{"compound": "Ti2TaNbCu8", "space_group": "C2/m", "system": "+2% biaxial strain in the (010) plane", "method": "DFT-r2SCAN", "density of states within about 0.4 eV of the Fermi level [states/eV per atom]": 0.421, "energy relative to the unstrained cell [meV/atom]": 11.12, "mean in-plane stress, positive in tension [GPa]": 6.671}
{"compound": "W2Re2S7Se", "space_group": "P3m1", "method": "DFT-r2SCAN", "density of states within about 0.4 eV of the Fermi level [states/eV per atom]": 0.464}
{"compound": "Pt2Ag3Au3", "space_group": "Fmmm", "method": "DFT-r2SCAN", "density of states within about 0.4 eV of the Fermi level [states/eV per atom]": 0.331, "highest zone-centre vibration of the computed cell [cm⁻¹]": 178.8}
{"compound": "Al8Nb3Y", "space_group": "R3m", "method": "DFT-PBEsol", "density of states within about 0.4 eV of the Fermi level [states/eV per atom]": 0.467, "shear modulus (Hill average) [GPa]": 86.01, "Young's modulus (Hill average) [GPa]": 209.3, "elastic constant C11 [GPa]": 239.2, "elastic constant C12 [GPa]": 68.56, "elastic constant C13 [GPa]": 71.84}